KLiMgSbP [P4/nmm]
functional: DFT (r2SCAN)
minimum principal-axis plasma energy ħω_p,min: 0.12 eV
intermediate-to-maximum principal plasma frequency ratio: 1
solar absorptance αs (flat surface): 46 %
plasmonic quality factor −ε1/ε2 at 1064 nm: 3.18
reflectivity R(λ = 1064 nm): 67 %
1064 nm reflectivity contrast between light polarizations: 71 points